First-principles data

Crystal & Case & Functional & Remark & Area-normalised count of contacts from film oxygen to electrode titanium [per nm²] & Closest O(film)···Ti(electrode) contact [Å] & Average O(film)–Ti(electrode) contact distance [Å] & Area-normalised count of contacts from film zirconium to electrode titanium [per nm²] & Closest Zr(film)···Ti(electrode) contact [Å] & Average Zr(film)–Ti(electrode) contact distance [Å] \\
\hline
short-circuited TiN(111)/Hf0.5Zr0.5O2(001)/TiN(111) capacitor with a polar Pca2_1 film and Ti-terminated electrodes & 8 cation planes thick, ordered alloy, at -1% biaxial strain, rock-salt TiN strained to fit the film, abrupt single-domain model, polarization counted from cubic fluorite, at the interface that the polarization points away from & r2SCAN+rVV10 & not checked against measurements & 23.2 & 2.06 & 2.15 & 14.2 & 2.92 & 3.47 \\